In₆As₂PSb₃ [No. 157]
functional: PBE
density: 5.272 g/cm³
mean distance to the nearest neighbour: 2.693 Å
lattice constant a: 7.787 Å
lattice constant c: 7.406 Å
mean distance from P to its 4 nearest neighbours: 2.638 Å
mean distance from As to its 4 nearest neighbours: 2.732 Å

Nb₂CN [No. 25], neutral C on the N site (C_N), supercell size: 32 atoms
functional: r2SCAN
density of states within about 0.4 eV of the Fermi level: 0.532 states/eV per atom

Hg₃Li [No. 194], neutral interstitial H atom (Hᵢ), 24-atom supercell at +1.2% equibiaxial strain parallel to (0001), Hg-rich growth conditions
functional: PET-MAD-S 1.6 (machine-learned potential)
formation energy: 1.37 eV

NiCoSi₄ [No. 123], Cu on the Ni site (Cu_Ni), 1 of 4 replaced
functional: PET-OMat-S (machine-learned potential)
substitution energy: 1.50 eV

Sn3S4Se2 [P-3m1], Nb substituting for Sn (next to 6 S), 1 in 12
functional: LDA
calculated gap between filled and empty levels: 0.000 eV

LaCu2 [P6/mmm], (11-20) surface, 10.7 Å film
functional: PBE
remark: doubtful: it includes the strain energy of another functional's geometry
surface energy: 1.13 J/m²

CoRuSi₂ (110) surface [No. 123], t_film = 6.1 Å
functional: RPBE
work function: 4.65 eV

FeNi₃ (100) surface [No. 59], t_film = 4.0 Å
functional: PBEsol
work function: 5.07 eV

ordered Hf₀.₅Zr₀.₅S₀.₅Se₁.₅ [No. 156], Bi on the Se site (Bi_Se) (site 1 of 3), 1 of 12 replaced
functional: rev-vdW-DF2
calculated gap between filled and empty levels: 0.000 eV

Sb2Te3, As substituting for Te (6-fold site) in a sheet, under -2% of biaxial strain in its plane, 3.7% As
functional: PBE
calculated widest gap near the Fermi level: 0.770 eV
calculated gap between filled and empty levels: 0.000 eV

In₃Ni₂ (0001) surface [No. 164], t_film = 5.4 Å
functional: PBE
work function: 4.27 eV

SnO2 [P42/nmc], (100) surface, 7.2 Å film
functional: HSE06
electron affinity: 6.10 eV
expt.: SnO2 (rutile, P42/mnm): electron affinity 4.5 eV (approximate, from conduction band minimum versus vacuum)

PtRuRe₂Si₂ (100) surface [No. 31], t_film = 5.9 Å
functional: PBEsol
surface energy: 2.68 J/m²

Mo₂W₂Ta (010) surface [No. 42], t_film = 9.1 Å
functional: PBE
surface energy: 2.90 J/m²

PtCoO2 [R-3m], (11-20) surface, 4.2 Å film
functional: PBEsol
density of states within about 0.2 eV of the Fermi level: 0.900 states/eV per atom
spin polarisation near the Fermi level: -19.22 %
largest spin moment on one atom: 1.602 μB

tausonite (TiSrO₃), Pb on the Sr site (Pb_Sr), 1 of 8 replaced
functional: AM05
remark: doubtful: it includes the strain energy of another functional's geometry
substitution energy: 4.59 eV